[hybrid DFT (HSE06)] substitutional defect Bi_S in an unsupported 2H-WS₂ sheet one monolayer thick (remark: a charge is only barely stable; such values missed their lab check): transition level above valence band (+1/0) = 0.05 eV, transition level below conduction band (+1/0) = 2.32 eV, transition level relative to the vacuum level (+1/0) = -6.07 eV
[harmonic transition-state theory on RPBE//rev-vdW-DF2] the reaction HI* + O* → OH* + I* on Ru(0001): log10 of the forward rate constant in s⁻¹ (200 °C, per site at unit coverages) = 11.6, log10 of the forward rate constant in s⁻¹ (300 °C, per site at unit coverages) = 11.7, log10 of the forward rate constant in s⁻¹ (400 °C, per site at unit coverages) = 11.8, log10 of the backward rate constant in s⁻¹ (300 °C, per site at unit coverages) = -0.6
[hybrid DFT (HSE06)] InGaZnO4 [P2/m], Al on Ga's site next to interstitial F, with its cations ordered, in its lowest form at each charge (remark: not checked against measurements): change in formation energy at a hydrostatic volume change of -1.5% (charge -1, Fermi level at the valence band top) = 51 meV, change in formation energy at a hydrostatic volume change of +1.5% (charge -1, Fermi level at the valence band top) = -60 meV, change in formation energy at -2% biaxial strain in the (001) plane (charge -1, Fermi level at the valence band top) = 356 meV, change in formation energy at +2% biaxial strain in the (001) plane (charge -1, Fermi level at the valence band top) = -436 meV, change in formation energy at -1% strain under uniaxial stress along [100] (charge -1, Fermi level at the valence band top) = 37 meV, change in formation energy at +1% strain under uniaxial stress along [100] (charge -1, Fermi level at the valence band top) = -36 meV
[ωB97M-V/SMD//B3LYP-D4 with no outer waters] displacement of 2 H₂O from [Ba(H₂O)₉]²⁺ by Cl⁻ to yield [BaCl(H₂O)₇]⁺ in water (remark: this method missed its lab check; the method's mean absolute error on like measurements is 8.1 log units): log10 of the binding constant at 25 °C = 4.1, standard Gibbs energy of reaction at 25 °C = -23.6 kJ/mol
[ωB97M-V//r²SCAN+rVV10] hydroxylated wurtzite ZnO(0001) with 5.6 bridging OH/nm², reaction O-H* + Sn(OMe)4 → O-Sn(OMe)3* + MeOH (first ligand exchange), surface cell area 1.08 nm² (remark: r2SCAN+rVV10 missed its lab check on barriers; the polar slab has an unscreened field): transition-state energy (relative to the separated reactants) = -2.46 eV, reverse barrier (from the adsorbed products) = 0.13 eV
[RPBE//rev-vdW-DF2] CH₃C(CH)CH₂* → CH₃C(CH)CH* + H* on Mo(110): activation barrier from the adsorbed reactant = 0.40 eV
[HSE06 ΔSCF on r²SCAN+rVV10 geometries] bare Cu2O(111), surface Cu atom (bonded to O; 2.8 Å below the adsorbate-free surface's top heavy atom) beside the adsorbed product of the step HfCl4 → HfCl3* + Cl*, coverage 0.81 per nm² (remark: its lab check passed, but had no case like this; another termination may be more stable; the surface is metastable, as it has a lower form; its calibration, in a metal, may not carry over; the product may have lower forms; less sure, as electrons probably drifted into a level that the hole pulls down; less sure for a transition metal in a compound): core-level Cu 2p3/2 binding energy (from the vacuum level of the adsorbate-free surface, calibrated to one measured line) = 937.71 eV
[RPBE//rev-vdW-DF2] reaction Al(CH3CH(CH2)CH3)* + H* → Al* + CH3CH(CH3)CH3* on Al-terminated Al3Ta(110) (remark: this method puts whole depositions too far uphill): reaction energy (each species adsorbed separately) = -0.78 eV
[DD-r²SCAN] corundum (Al₂O₃), interstitial gold, total spin moment of 1 μB in the +2 charge state and 0 μB in the +1 charge state (remark: the same atoms are lower as another defect; it has rearranged away from the named sites): transition level above valence band (+2/+1) = 3.90 eV, transition level below conduction band (+2/+1) = 6.25 eV
[r²SCAN-D4//ωB97X-D3(BJ)] gas-phase dissociative ionization e⁻ + Sn(SiMe3)Cl3 → Sn(SiMe3)Cl2 + Cl⁺ + 2 e⁻ (remark: not checked against measurements): thermochemical threshold energy at 0 K = 16.69 eV
[HSE06 ΔSCF on r²SCAN+rVV10 geometries] hydroxylated m-HfO₂(-111) with terminal and bridging OH coverages of 2.3 and 2.3 nm⁻², N atom (bonded to 2 C and Zr; one of 2 alike) of intact adsorbed Zr(NMe2)4, adsorbed at a surface density of 0.76 × 10¹⁴ per cm² (remark: not checked against measurements; at best metastable, as a reacted form is lower): core-level N 1s binding-energy shift (relative to N bonded to 2 C and Zr in gaseous Zr(NMe2)4) = -0.17 eV
[r²SCAN+rVV10] As₂Se₃ [C2/m, #12], chromium-on-arsenic substitution, 4i site, CN = 6 (Se), mean d = 2.68 Å: Bader charge of the Cr atom (defect charge 0) = 1.25 e